Calculations on Cs2AgNbTe4 in Fddd (temperature: 300) with r2SCAN+rVV10 yield a κL,c(300 K) from DFT (r2SCAN) + phonon BTE of 0.26 W m⁻¹ K⁻¹. With r2SCAN meta-GGA, we obtain for Tm₃O₄F in R3̄m, no. 166 (temperature: 300) a κL,c(300 K) from DFT (r2SCAN) + phonon BTE of 2.59 W m⁻¹ K⁻¹. With r2SCAN meta-GGA, we obtain for Be₄MoO₇ in P6₃mc, no. 186 (temperature: 300) a κL,c(300 K) from DFT (r2SCAN) + phonon BTE of 31.42 W m⁻¹ K⁻¹. Calculations on Al₂GeTe in I4̄2d, no. 122 (temperature: 300) with r2SCAN meta-GGA yield a κL,c(300 K) from DFT (r2SCAN) + phonon BTE of 21.44 W m⁻¹ K⁻¹ and a relative increase in r²SCAN κ_lat at T = 300 K on removing phonon-isotope scattering of 5.5 %. With r2SCAN meta-GGA, we obtain for rock-salt AlN (temperature: 300, grain: 20) a κL,c(300 K) from DFT (r2SCAN) + phonon BTE of 75.33 W m⁻¹ K⁻¹. As measured, AlN (hexagonal, P63mc) has a thermal conductivity of 285 W/(m K). With r2SCAN meta-GGA, we obtain for ordered Co₂Sn₁.₅Ge₁.₅Te₃ in R3̄, no. 148 (temperature: 300) a κL,c(300 K) from DFT (r2SCAN) + phonon BTE of 3.72 W m⁻¹ K⁻¹. Calculations on ZnAl₄ON₄ in R3m, no. 160 (temperature: 300, grain: 20) with r2SCAN meta-GGA yield a κL,c(300 K) from DFT (r2SCAN) + phonon BTE of 19.45 W m⁻¹ K⁻¹. Calculations on ordered Mg₀.₂₅Cd₀.₇₅Sb₂ in C222, no. 21 (temperature: 300) with r2SCAN+rVV10 yield a κL,c(300 K) from DFT (r2SCAN) + phonon BTE of 1.88 W m⁻¹ K⁻¹. Calculations on alpha-quartz-type BPO₄ (temperature: 300) with r2SCAN+rVV10 yield a κL,c(300 K) from DFT (r2SCAN) + phonon BTE of 24.76 W m⁻¹ K⁻¹. With r2SCAN meta-GGA, we obtain for BeP₂N₄ in I4̄2d, no. 122 (temperature: 300, grain: 20) a κL,c(300 K) from DFT (r2SCAN) + phonon BTE of 153.11 W m⁻¹ K⁻¹. Calculations on Mg₂Mo₃O₈ in P6₃mc, no. 186 (temperature: 300) with r2SCAN meta-GGA yield a κL,c(300 K) from DFT (r2SCAN) + phonon BTE of 12.16 W m⁻¹ K⁻¹. Calculations on Ag₂SiO₃ in P2₁2₁2₁, no. 19 (temperature: 300) with r2SCAN meta-GGA yield a κL,c(300 K) from DFT (r2SCAN) + phonon BTE of 1.37 W m⁻¹ K⁻¹.